Computed values

## hafnium monosulfide (space group P6$_3$mc, #186)
r²SCAN results
energy relative to the P-6m2 structure: 541.6 meV/atom

## zirconium monotelluride (space group Fm$\bar{3}$m, #225)
RPA@r²SCAN results
energy relative to the P-6m2 structure: 409.9 meV/atom

## ZrSe (space group P63mc)
GGA-PBEsol results
energy relative to the P-6m2 structure: 606.3 meV/atom

## HfTe (space group P63mc)
PET-OMat-S (machine-learned potential) results
energy relative to the P-6m2 structure: 515.9 meV/atom

## ruthenium monoboride (space group Immm, #71)
WC results
remark: doubtful: it includes the strain energy of another functional's geometry
energy relative to the P-6m2 structure: 21.50 meV/atom